Relaxed structures from a DFT study of CH3CNCH2 adsorbed on Ni/Si-terminated NiSi(010) (axes b < a < c)

They can include metastable forms and reference structures, such as a clean host or a free molecule. Learned potentials proposed many of the starting structures, and made any amorphous part.

A slab (C3H5NNi40Si40), relaxed in rev-vdW-DF2 with the first 32 atoms held:
89
Lattice="11.2008 0 0 -5.6004 10.3126 0 0 0 22.5" pbc="T T F"
Ni 1.742 0.04 6
Ni 7.342 0.04 6
Si -0.473 0.931 6
Si 5.128 0.931 6
Ni 1.058 2.618 6
Ni 6.659 2.618 6
Si 3.273 3.509 6
Si 8.873 3.509 6
Ni 1.742 5.196 6
Ni 7.343 5.196 6
Si -0.473 6.087 6
Si 5.128 6.087 6
Ni 1.058 7.774 6
Ni 6.659 7.774 6
Si -2.328 8.666 6
Si 3.273 8.666 6
Si 2.328 1.647 7.682
Si 7.928 1.647 7.682
Ni -1.058 2.538 7.682
Ni 4.542 2.538 7.682
Si 0.473 4.225 7.682
Si 6.073 4.225 7.682
Ni -1.742 5.117 7.682
Ni 3.858 5.117 7.682
Si -3.273 6.803 7.682
Si 2.328 6.803 7.682
Ni -1.058 7.695 7.682
Ni 4.542 7.695 7.682
Si 0.473 9.382 7.682
Si 6.073 9.382 7.682
Ni -1.742 10.273 7.682
Ni 3.858 10.273 7.682
Ni 1.05 2.621 9.346
Si 3.237 3.509 9.324
Si 8.847 3.527 9.323
Si 5.157 6.119 9.312
Ni 6.674 7.795 9.338
Si 3.272 8.707 9.35
Ni 1.753 0.035 9.383
Ni 7.339 0.046 9.376
Si -0.461 0.893 9.356
Si 5.138 0.91 9.356
Ni 6.673 2.616 9.395
Ni 1.722 5.216 9.364
Ni 7.353 5.217 9.358
Si -0.487 6.114 9.365
Ni 1.039 7.796 9.356
Si -2.296 8.651 9.391
Ni -1.065 2.523 10.919
Ni 3.858 5.147 10.909
Si 2.376 1.654 11.02
Ni 4.539 2.522 10.963
Si 0.432 4.233 11.024
Si 5.992 4.259 10.978
Ni -1.732 5.131 11.044
Si 2.348 6.844 10.992
Ni 4.52 7.718 10.988
Si 6.07 9.362 11.037
Si 7.974 1.613 11.074
Si -3.285 6.809 11.055
Si 0.446 9.328 11.066
Ni -1.733 10.246 11.061
Ni 3.916 10.28 11.135
Ni -1.108 7.652 11.169
Ni 1.702 0.113 12.539
Ni 6.617 2.678 12.485
Si 8.735 3.551 12.546
Ni 1.829 5.228 12.465
Ni 7.227 5.246 12.521
Ni 7.336 0.031 12.573
Si 5.225 0.911 12.645
Ni 1.169 2.726 12.559
Ni 1.064 7.738 12.593
Ni 6.594 7.789 12.587
Si -0.388 1.081 12.747
Si 3.327 3.544 12.655
Si 5.082 6.053 12.671
Si 3.187 8.588 12.689
Si -2.488 8.661 12.72
Si -0.344 5.925 12.806
N -1.29 3.521 13.933
C -0.455 2.452 14.095
C -1.007 4.879 14.4
H -1.934 5.356 14.76
H -0.254 4.889 15.198
H 0.878 1.38 15.402
C 0.295 2.309 15.397
H 0.996 3.139 15.58
H -0.426 2.282 16.235

A slab (C3H5NNi40Si40), relaxed in rev-vdW-DF2 with the first 32 atoms held:
89
Lattice="11.2008 0 0 -5.6004 10.3126 0 0 0 22.5" pbc="T T F"
Ni 1.742 0.04 6
Ni 7.342 0.04 6
Si -0.473 0.931 6
Si 5.128 0.931 6
Ni 1.058 2.618 6
Ni 6.659 2.618 6
Si 3.273 3.509 6
Si 8.873 3.509 6
Ni 1.742 5.196 6
Ni 7.343 5.196 6
Si -0.473 6.087 6
Si 5.128 6.087 6
Ni 1.058 7.774 6
Ni 6.659 7.774 6
Si -2.328 8.666 6
Si 3.273 8.666 6
Si 2.328 1.647 7.682
Si 7.928 1.647 7.682
Ni -1.058 2.538 7.682
Ni 4.542 2.538 7.682
Si 0.473 4.225 7.682
Si 6.073 4.225 7.682
Ni -1.742 5.117 7.682
Ni 3.858 5.117 7.682
Si -3.273 6.803 7.682
Si 2.328 6.803 7.682
Ni -1.058 7.695 7.682
Ni 4.542 7.695 7.682
Si 0.473 9.382 7.682
Si 6.073 9.382 7.682
Ni -1.742 10.273 7.682
Ni 3.858 10.273 7.682
Si -0.447 0.898 9.349
Ni 6.644 2.613 9.349
Si 3.259 3.521 9.339
Si 8.829 3.506 9.315
Si -0.436 6.129 9.304
Ni 1.071 7.805 9.348
Ni 1.744 0.046 9.378
Ni 7.344 0.024 9.379
Si 5.119 0.901 9.376
Ni 1.081 2.614 9.396
Ni 1.76 5.217 9.358
Ni 7.321 5.222 9.354
Si 5.106 6.115 9.365
Ni 6.638 7.793 9.353
Si -2.321 8.712 9.355
Si 3.297 8.651 9.379
Ni -1.045 2.515 10.928
Ni -1.748 5.156 10.872
Si 8.017 1.622 10.97
Ni 4.535 2.531 10.975
Si 6.022 4.239 10.995
Si 0.388 4.269 10.967
Si -3.258 6.853 10.995
Ni -1.087 7.721 10.999
Si 2.368 1.612 11.097
Ni 3.861 5.144 11.061
Si 2.302 6.812 11.054
Ni 4.479 7.661 11.145
Si 6.06 9.308 11.068
Si 0.458 9.386 11.067
Ni 3.878 10.222 11.056
Ni -1.683 10.284 11.167
Ni 6.859 2.724 12.442
Ni 7.438 5.201 12.443
Ni 0.99 2.69 12.487
Si 3.1 3.593 12.547
Ni 1.594 5.267 12.535
Ni 1.714 0.022 12.58
Ni 7.306 0.151 12.563
Si -0.387 0.907 12.642
Si 9.008 3.562 12.648
Ni 6.641 7.692 12.609
Ni 0.975 7.782 12.584
Si -0.56 6.04 12.679
Si -2.439 8.588 12.701
Si 3.078 8.665 12.709
Si 5.223 1.159 12.785
Si 5.228 5.866 12.824
N 4.229 3.463 13.985
C 5.023 4.51 14.215
C 4.449 2.077 14.425
H 3.485 1.622 14.695
H 5.143 2.011 15.272
C 5.89 4.546 15.442
H 6.583 3.692 15.498
H 6.491 5.464 15.462
H 5.249 4.517 16.342
